Simulation summary

According to r2SCAN, the Mo-H pair (Mo on Cu's site and interstitial H) in Cu [Fm-3m] (108-site supercell, 3.22 Å apart, sharing 3 host neighbours, H beside 6 Cu) has a d_min(H-Cu) of 1.80 Å.